With EAM (force field), we obtain for the NiAl$_{3}$ (11-20) surface (#166) (t$_{film}$ = 8.5 Å) a surface energy per unit area of 1.28 J m-2.
Calculations on rhombohedral Cu1 Mg1 O3(0001) surface (R-3) (slab thickness = 18.2 Å) with r2SCAN+D3(BJ) (remark: doubtful: it includes the strain energy of another functional's geometry) yield a surface energy per unit area of 1.05 J m-2.
Calculations on the MnP-type NiSi (100) surface (#62) (t$_{film}$ = 7.6 Å) with r2SCAN (remark: doubtful: it includes the strain energy of another functional's geometry) yield a surface energy per unit area of 2.32 J m-2.
Calculations on the ordered Zr$_{0.5}$Ti$_{0.5}$Si (010) surface (#26) (t$_{film}$ = 10.4 Å) with PBE yield a surface energy per unit area of 2.26 J m-2.
Calculations on the marcasite-type NiAs$_{2}$ (010) surface (t$_{film}$ = 14.4 Å) with r2SCAN (remark: doubtful: it includes the strain energy of another functional's geometry) yield a surface energy per unit area of 1.06 J m-2.
Calculations on the hexagonal CdSe (10-10) surface (t$_{film}$ = 18.7 Å) with optB88-vdW (remark: doubtful: it includes the strain energy of another functional's geometry) yield a surface energy per unit area of 0.39 J m-2.
With WC, we obtain for the HfReS$_{2}$Te$_{2}$ (110) surface (#44) (t$_{film}$ = 10.5 Å) (remark: doubtful: it includes the strain energy of another functional's geometry) a surface energy per unit area of 0.53 J m-2.
Calculations on the CoMnN$_{2}$ (11-20) surface (#160) (t$_{film}$ = 7.4 Å) with PBEsol (remark: doubtful) yield a surface energy per unit area of 1.53 J m-2.